Simulation summary

## Mo2Ca3Ba3N8 (space group P212121, no. 19)
r²SCAN results
B0: 68 GPa

## CoY3O6 (space group Cmc21, no. 36)
r2SCAN+U results
maximum local magnetic moment: 2.79 Bohr magnetons
magnetic polarization J: 0.35 T
energy of the lowest non-ferromagnetic order relative to the ferromagnetic state: 1 meV per magnetic atom

## (01-12)-oriented Hf5Ga2N3 surface (space group R-3m, no. 166)
RPBE results
RPBE-calculated hydrogen adsorption energy ΔE_H*: -0.561 eV

## Nb2CaO4 (space group Pbcm, no. 57)
DD-r2SCANH with spin-orbit coupling results
calculated bandgap energy: 2.20 eV

## Ga2HgSe2 (space group R-3m, no. 166)
a fit to the RPA's screening (on r2SCAN's bands) results
screening wavenumber: 1.17 Å⁻¹

## CuCrO4 (space group Cmcm), (111) surface
GGA-PBEsol results
E_surf: 0.38 J/m2

## Zn12Ru24Sc36C (space group Fmm2, no. 42), non-spin-polarized
r²SCAN results
ΔEf: -0.56 eV/atom

## Y3Co4 (space group Immm), (001) surface
r²SCAN results
work function: 2.99 eV

## MgZnSn (space group F-43m)
r²SCAN results
shear modulus: 30 GPa
Young's modulus E: 77 GPa

## Ni3In (space group P63/mmc), (10-10) surface
r²SCAN results
remark: on (10−10), S next to In and Ni, H to Ni
DFT-r2SCAN energy of side-by-side H2S dissociation products: -1.51 eV

## Mg2CdZnS4 (space group Pmn21), (010) surface
r²SCAN results
E_surf: 0.47 J/m2

## CuHf15Ge16 (space group Cm, no. 8)
GGA-PBEsol results
B0: 131 GPa